Calculated properties

crystal & space group & system & measured & theory & remark & result \\
\hline
Cs$_{4}$SnO$_{4}$ & C2/c & - & - & r2SCAN & - & bulk modulus 31 GPa \\
Cs4BaP & P4/nmm & - & - & r2SCAN & - & density 2.43 g/cm³; energy above competing phases 36 meV/atom; cohesive energy 1.77 eV/atom; states at Fermi level 0.43 per eV per atom \\
Ta2Fe4GaAl & P4/mmm & - & - & r2SCAN & - & volume 12.6 Å³/atom \\
RhAsSe & P213 & - & - & r2SCAN+D4 & - & bulk modulus 148 GPa \\
ScZrTiB$_{6}$ & P$\bar{6}$m2 & - & - & r2SCAN & - & volume 9.6 Å³/atom \\
CdZnP$_{4}$ & C2 & - & - & HSEsol & without LO-TO splitting & top optical phonon 496 cm-1 \\
double perovskite barium manganese tungstate & - & temperature: 300 & - & r2SCAN+U & - & share of the heat-carrying phonons' scattering that is by four-phonon collisions at 300 K by the Boltzmann equation in r2SCAN+U 13.7 %; free path beyond which half of the heat is carried at 300 K by the Boltzmann equation in r2SCAN+U 12.3 nm \\
Ba$_{5}$Hf$_{4}$S$_{13}$ & I4/mmm & - & - & HSEsol & - & energy of formation -2.10 eV/atom \\
Rh$_{4}$Pd$_{4}$Ge & I4/mmm & - & - & r2SCAN & - & density 11.76 g/cm³; energy above competing phases 152 meV/atom; cohesive energy 4.72 eV/atom; states at Fermi level 1.14 per eV per atom \\
CaPt$_{3}$Si & P4mm & - & - & r2SCAN & - & resistivity at 300 K of a square wire 8 nm wide in r2SCAN 22.6 μΩ cm \\
MgN$_{2}$ & R$\bar{3}$m & spin-orbit: if heavy & - & r2SCAN with the coupling to phonons & - & Sommerfeld coefficient γ in r2SCAN, with any correction for spin-orbit coupling 3.39 mJ/(mol K²) \\
YMnCo$_{4}$(3 3 1) surface & F$\bar{4}$3m & - & - & r2SCAN & - & surface energy 1.97 J/m2 \\
MgNiO$_{2}$ & R$\bar{3}$m & temperature: 300, mass of: Mg, mass: 58.7 & - & Boltzmann equation in r2SCAN+U+rVV10, with Mg's mass set to 58.7 & without scattering by spins & lattice thermal conductivity along b at 300 K by the Boltzmann equation in r2SCAN+U, with one element's mass changed 25.80 W/(m K); lattice thermal conductivity along c at 300 K by the Boltzmann equation in r2SCAN+U, with one element's mass changed 28.73 W/(m K) \\
chalcopyrite MgSnAs$_{2}$(1 1 0) surface & - & - & - & r2SCAN+rVV10 & - & surface energy 0.77 J/m2 \\
CsCuO$_{2}$ & Cmcm & temperature: 300 & - & Boltzmann equation in PET-MAD, on a structure that the potential relaxed and DFT didn't & - & share of the lattice thermal conductivity that is tunnelling between modes at 300 K by the Boltzmann equation in a learned potential 5.30 %; share of the heat-carrying phonons' scattering that is by four-phonon collisions at 300 K by the Boltzmann equation in a learned potential 21.9 %; free path beyond which half of the heat is carried at 300 K by the Boltzmann equation in a learned potential 6.5 nm; lattice thermal conductivity along a at 300 K by the Boltzmann equation in a learned potential 0.53 W/(m K); lattice thermal conductivity along b at 300 K by the Boltzmann equation in a learned potential 0.65 W/(m K); lattice thermal conductivity along c at 300 K by the Boltzmann equation in a learned potential 8.60 W/(m K) \\
Lu$_{4}$Be$_{3}$O$_{9}$ & P2$_{1}$/c & - & - & r2SCAN0 & - & energy of formation -3.51 eV/atom \\
LiMgCoB$_{6}$ & Pmma & - & - & anisotropic Eliashberg theory in PBEsol & - & superconducting temperature by anisotropic Eliashberg theory 4.4 K \\
aluminum titanate & C2/c & - & Al2TiO5 (rhomb, Cmcm): formation enthalpy -2607.1 kJ/mol, or -3.3776 eV/atom (298 K) & HSE06 & - & energy of formation -3.12 eV/atom \\
Rb$_{2}$NiZn$_{6}$ & P321 & - & - & PBEsol & - & energy of formation -0.06 eV/atom \\
half-Heusler NbIrGe & - & - & - & HSE06 & - & net moment 0.00 μB/atom \\
In2PS & P4/mmm & pair: P S & - & a learned potential & - & cost of the cheapest exchange of two atoms by a learned potential, in cells that it relaxed and DFT didn't -0.04 eV; height of the lowest other order in the smallest cells, or in any if it lies clearly below the crystal, by a learned potential, in cells that it relaxed and DFT didn't -7 meV per atom \\
Nb2Ge & I4/mcm & - & Nb2Ge (phase not stated): band gap 0 eV (a metal, no gap) & r2SCAN & - & calculated band gap 0.00 eV \\
Gd$_{2}$RhIrB$_{4}$(1 1 $\bar{1}$) surface & P2$_{1}$/m & - & - & r2SCAN+rVV10 & - & work function 3.50 eV \\
Th$_{3}$Os & Cmcm & - & - & r2SCAN & - & volume 28.2 Å³/atom \\